Calculated properties

N-type carriers in SrZrO3 (Imma) was studied in HSE06 with spin–orbit coupling, where its maximum power factor per unit relaxation time (PF/τ) for Seebeck magnitudes ≥ 100 μV/K at 300 K equals 5.0 ×10¹⁰ W/(m K² s) and its maximum power factor per unit relaxation time (PF/τ) for Seebeck magnitudes ≥ 100 μV/K at 600 K equals 26 ×10¹⁰ W/(m K² s).

Holes in Ru4Al3B2 (P4/mmm) was studied in HSE06 with spin–orbit coupling, where its maximum power factor divided by relaxation time at 300 K equals 0.00087 ×10¹⁰ W/(m K² s), its maximum power factor divided by relaxation time at 600 K equals 0.029 ×10¹⁰ W/(m K² s) and its maximum power factor divided by relaxation time at 900 K equals 0.19 ×10¹⁰ W/(m K² s).

Hole-type charge carriers in RbH2PO2 (Pnma) was studied in r2SCAN with spin–orbit coupling (remark: The holes are so heavy that they may hop rather than move in bands, which the calculation assumes), where its maximum power factor divided by relaxation time at 300 K equals 14 ×10¹⁰ W/(m K² s), its maximum power factor divided by relaxation time at 600 K equals 14 ×10¹⁰ W/(m K² s) and its maximum power factor divided by relaxation time at 900 K equals 13 ×10¹⁰ W/(m K² s).

Within HSE06 with spin–orbit coupling, holes in VBO4 (I-4) is found to have a maximum power factor divided by relaxation time at 300 K of 28 ×10¹⁰ W/(m K² s), a maximum power factor divided by relaxation time at 600 K of 50 ×10¹⁰ W/(m K² s) and a maximum power factor divided by relaxation time at 900 K of 59 ×10¹⁰ W/(m K² s).